Calculated properties

| formula | symmetry | system | theory | remark | surface energy [J/m²] |
|---|---|---|---|---|---|
| AlGaAs2 | Cm | (010) surface, 17.9 Å film | optB88-vdW | doubtful: it includes the strain energy of another functional's geometry | 0.75 |
| orthorhombic Hf2N3Ti(001) | Immm | 9.4 Å film | MACE-MPA-0 (machine-learned potential) | - | 2.46 |
| tetragonal ordered Si1.5Ge0.5C(100) | I-4m2 | 4.9 Å film | DFT (PBEsol) | - | 1.56 |
| trigonal Mo3N4Ta(10-10) | P-3m1 | 4.9 Å film | DFT (r2SCAN) | - | 1.36 |
| beta-MnNi(110) | - | 12.2 Å film | MEAM (force field) | - | 1.04 |
| rhombohedral ordered InP0.5Sb0.5(11-20) | R3m | 4.4 Å film | DFT (r2SCAN) | doubtful: it includes the strain energy of another functional's geometry | 0.40 |
| rhombohedral C2SiTi(11-20) | R3m | 4.8 Å film | DFT (PBE) | - | 2.06 |
| hexagonal trilithium bismuthide(0001) | P63/mmc | 4.2 Å film | DFT (PBE) | doubtful: it includes the strain energy of another functional's geometry | 0.36 |
| trigonal ordered In0.25Ga0.75As0.5Sb0.5(11-20) | P3m1 | 8.6 Å film | DFT (PBE) | - | 0.28 |
| hexagonal LiORb(11-20) | P63/mmc | 3.4 Å film | MACE-MPA-0 (machine-learned potential) | doubtful | 0.01 |
| monoclinic Al2AsGa2N3(010) | Cm | 8.4 Å film | SevenNet-0 (machine-learned potential) | - | 0.34 |
| α-zirconium monosilicide(100) | Pnma | 10.4 Å film | DFT (PBEsol) | - | 2.58 |
| monoclinic Cu3Pt(010) | C2/m | 5.4 Å film | DFT (PBEsol) | - | 2.05 |
| cubic calcium boride(110) | Pm-3m | 8.8 Å film | PET-MAD-S 1.6 (machine-learned potential) | - | 3.44 |
| trigonal GaHSiSr(11-20) | P3m1 | 8.4 Å film | SevenNet-l3i5 (machine-learned potential) | - | 0.68 |
| hcp hafnium metal(10-10) | - | 10.9 Å film | PET-OMat-S (machine-learned potential) | - | 1.98 |
| monoclinic ClHg2P3(001) | C2/c | 11.2 Å film | PET-OMat-S+D3(BJ) (machine-learned potential) | - | 0.75 |
| MgZnO2 | P3m1 | (11-20) surface, 6.5 Å film | DFT (PBEsol) | - | 1.23 |
| rhombohedral ordered W0.8Mo0.2(0001) | R-3m | 9.1 Å film | DFT (PBEsol) | - | 3.89 |
| trigonal Au2Cu(0001) | P-3m1 | 13.3 Å film | DFT (PBEsol) | - | 0.81 |
| B1 scandium monophosphide(001) | - | 10.5 Å film | DFT (PBEsol) | - | 0.89 |
| orthorhombic InNi2Sb(100) | Pmn21 | 5.7 Å film | DFT (PBEsol) | - | 1.29 |
| rock-salt magnesium monosulfide(001) | - | 15.5 Å film | WC | doubtful: it includes the strain energy of another functional's geometry | 0.49 |
| strontianite (strontium carbonate) | Pnma | (010) surface plane, 10.3 Å film | DFT (r2SCAN) | doubtful: it includes the strain energy of another functional's geometry | 0.91 |
| monoclinic ordered Ge0.5Si0.5O2(001) | P21/c | 9.4 Å film | DFT (r2SCAN) | doubtful: it includes the strain energy of another functional's geometry | 1.79 |
| monoclinic Al2CHf6N(110) | C2/m | 12.7 Å film | revPBE | doubtful: it includes the strain energy of another functional's geometry | 2.29 |
| Mo4GaS8 | F-43m | (001) surface, 9.7 Å film | AM05 | doubtful: it includes the strain energy of another functional's geometry | 0.50 |
| monoclinic GeSiTi(001) | C2/c | 10.9 Å film | DFT (PBE) | - | 1.67 |
| In3GaTe4 | I-42m | (100) surface, 8.3 Å film | SevenNet-l3i5 (machine-learned potential) | - | 0.07 |
| Sr2Ge | Pnma | (010) surface, 10.2 Å film | revPBE+D3 | doubtful: it includes the strain energy of another functional's geometry | 0.85 |
| orthorhombic ordered Hf0.75Zr0.25N(100) | Imm2 | 4.7 Å film | PET-OMat-S (machine-learned potential) | - | 2.01 |
| orthorhombic IrSi2Ti(100) | Pmn21 | 3.9 Å film | PW91 | doubtful: it includes the strain energy of another functional's geometry | 1.52 |